First-principles data

formula & symmetry & case & functional & remark & result \\
\hline
La3Ni2 & I4/mmm, no. 139 & - & PBEsol+DMFT & - & largest lasting moment of a d shell in the paramagnet 0.091 μB; largest instantaneous moment of a d shell 1.021 μB; mass enhancement of the quasiparticles 1.136 \\
ScTiMn4 & P4/mmm, no. 123 & - & PBEsol+DMFT & - & largest lasting moment of a d shell in the paramagnet 0.881 μB; largest instantaneous moment of a d shell 2.255 μB; mass enhancement of the quasiparticles 1.663 \\
C6H12N2PdS4 & P-1, no. 2 & -2% biaxial strain in the (100) plane & PBEsol+DMFT & - & largest lasting moment of a d shell in the paramagnet 0.000 μB; largest instantaneous moment of a d shell 0.800 μB \\
Zn2Ni12CuAg & Cmmm, no. 65 & -2.25% biaxial strain in the (001) plane, other dimensions held & PBEsol+DMFT & - & largest lasting moment of a d shell in the paramagnet 0.242 μB; largest instantaneous moment of a d shell 1.010 μB; mass enhancement of the quasiparticles 2.013 \\
RuPt2AgCu4 & R-3m, no. 166 & - & PBEsol+DMFT & - & largest lasting moment of a d shell in the paramagnet 0.779 μB; largest instantaneous moment of a d shell 1.667 μB; mass enhancement of the quasiparticles 1.399 \\
VCuTe2 & P21/m & - & PBEsol+DMFT & - & largest lasting moment of a d shell in the paramagnet 2.281 μB; largest instantaneous moment of a d shell 2.723 μB \\
La2Co2Ge & R-3m, no. 166 & - & PBEsol+DMFT & - & largest lasting moment of a d shell in the paramagnet 0.141 μB; largest instantaneous moment of a d shell 1.407 μB; mass enhancement of the quasiparticles 1.161 \\
Mn6S4SeTe & Cm, no. 8 & on the lattice of Cd6S4SeTe & PBEsol+DMFT & - & largest lasting moment of a d shell in the paramagnet 4.854 μB; largest instantaneous moment of a d shell 4.869 μB \\
TiFe3 & Pm-3m, no. 221 & - & PBEsol+DMFT & - & largest lasting moment of a d shell in the paramagnet 0.890 μB; largest instantaneous moment of a d shell 1.955 μB; mass enhancement of the quasiparticles 2.211 \\
Co7Pt & Fm-3m, no. 225 & +1% biaxial strain in the (001) plane & PBEsol+DMFT & - & largest lasting moment of a d shell in the paramagnet 0.993 μB; largest instantaneous moment of a d shell 1.700 μB; mass enhancement of the quasiparticles 2.390 \\
Mn2Co3In & Cmmm, no. 65 & on the lattice of Mn2Co3Al & PBEsol+DMFT & - & largest lasting moment of a d shell in the paramagnet 3.070 μB; largest instantaneous moment of a d shell 3.330 μB \\
LaCoZn3 & Pm-3m, no. 221 & at 15 GPa & PBEsol+DMFT & - & largest lasting moment of a d shell in the paramagnet 0.217 μB; largest instantaneous moment of a d shell 1.272 μB; mass enhancement of the quasiparticles 1.220 \\
TlCuF3 & Pm-3m, no. 221 & - & PBEsol+DMFT & - & largest lasting moment of a d shell in the paramagnet 0.962 μB; largest instantaneous moment of a d shell 0.982 μB \\
LaNiBi2 & P4/nmm, no. 129 & on the lattice of LaNiSb2 & PBEsol+DMFT & - & largest lasting moment of a d shell in the paramagnet 0.079 μB; largest instantaneous moment of a d shell 0.937 μB; mass enhancement of the quasiparticles 1.205 \\
Y5NiSe4 & I4/m & - & PBEsol+DMFT & - & largest lasting moment of a d shell in the paramagnet 0.044 μB; largest instantaneous moment of a d shell 1.015 μB; mass enhancement of the quasiparticles 1.022 \\
Fe2Pt5Ni3 & C2/m & - & PBEsol+DMFT & - & largest lasting moment of a d shell in the paramagnet 2.650 μB; largest instantaneous moment of a d shell 2.853 μB \\
Ti4SnC2Se & P-6m2, no. 187 & at 20 GPa & PBEsol+DMFT & - & largest lasting moment of a d shell in the paramagnet 0.076 μB; largest instantaneous moment of a d shell 1.575 μB; mass enhancement of the quasiparticles 1.104 \\
Co4PtNi & P-6m2 & - & PBEsol+DMFT & - & largest lasting moment of a d shell in the paramagnet 1.072 μB; largest instantaneous moment of a d shell 1.716 μB; mass enhancement of the quasiparticles 2.532 \\
pyrochlore yttrium ruthenate & - & -1% biaxial strain in the (001) plane & PBEsol+DMFT & - & largest lasting moment of a d shell in the paramagnet 1.662 μB; largest instantaneous moment of a d shell 2.067 μB \\
Mn5Pt4Au & P4/mmm, no. 123 & - & PBEsol+DMFT & not the ground state & largest lasting moment of a d shell in the paramagnet 3.989 μB; largest instantaneous moment of a d shell 4.084 μB \\
NiVO4 & Imma, no. 74 & -2.4% biaxial strain in the (001) plane & PBEsol+DMFT & - & largest lasting moment of a d shell in the paramagnet 0.915 μB; largest instantaneous moment of a d shell 1.435 μB \\
B2 NiMn & Pm-3m, no. 221 & +1% biaxial strain in the (001) plane, other dimensions held & PBEsol+DMFT & - & largest lasting moment of a d shell in the paramagnet 3.570 μB; largest instantaneous moment of a d shell 3.715 μB \\
Zr2FeIr2CoAl2 & P-4m2, no. 115 & +1.5% uniaxial strain along [001] & PBEsol+DMFT & - & largest lasting moment of a d shell in the paramagnet 0.623 μB; largest instantaneous moment of a d shell 1.705 μB; mass enhancement of the quasiparticles 1.889 \\
Zr2PdMn3Al2 & P3m1, no. 156 & -0.8% biaxial strain in the (10-10) plane & PBEsol+DMFT & - & largest lasting moment of a d shell in the paramagnet 2.722 μB; largest instantaneous moment of a d shell 3.090 μB \\
W2FeB2 & P4/mbm, no. 127 & - & PBEsol+DMFT & - & largest lasting moment of a d shell in the paramagnet 1.381 μB; largest instantaneous moment of a d shell 2.068 μB \\
MnCo2Zn3 & Cmmm, no. 65 & +1% biaxial strain in the (001) plane, other dimensions held & PBEsol+DMFT & - & largest lasting moment of a d shell in the paramagnet 3.173 μB; largest instantaneous moment of a d shell 3.365 μB \\
CrPt2Cd & P4/mmm & +1.2% uniaxial strain along [110] & PBEsol+DMFT & - & largest lasting moment of a d shell in the paramagnet 3.504 μB; largest instantaneous moment of a d shell 3.744 μB \\
dipalladium silicide & Fm-3m, no. 225 & - & PBEsol+DMFT & - & largest lasting moment of a d shell in the paramagnet 0.020 μB; largest instantaneous moment of a d shell 0.756 μB; mass enhancement of the quasiparticles 1.022 \\
TiAu5As & P4/mmm, no. 123 & - & PBEsol+DMFT & - & largest lasting moment of a d shell in the paramagnet 0.620 μB; largest instantaneous moment of a d shell 1.748 μB; mass enhancement of the quasiparticles 1.396 \\
SrCoGaO6 & P312 & - & PBEsol+DMFT & doubtful: the run may have ended in a false, metastable or unconverged electronic or spin state & largest lasting moment of a d shell in the paramagnet 1.429 μB; largest instantaneous moment of a d shell 2.128 μB \\
MnBiO3 & Pm-3m, no. 221 & - & PBEsol+DMFT & - & largest lasting moment of a d shell in the paramagnet 3.766 μB; largest instantaneous moment of a d shell 3.910 μB \\
V2PSe2 & R-3m, no. 166 & on the lattice of Ti2PSe2 & PBEsol+DMFT & - & largest lasting moment of a d shell in the paramagnet 0.587 μB; largest instantaneous moment of a d shell 1.953 μB; mass enhancement of the quasiparticles 1.567 \\